- HfCp(NMe2)3 adsorbed on bare θ-TaN(0001), ending in Ta, adsorbed without dissociation, 1.12/nm²: rev-vdW-DF2 (remark: the surface is metastable, as it has a lower form) length of the shortest adsorbate-to-surface N-Ta bond 2.30 angstrom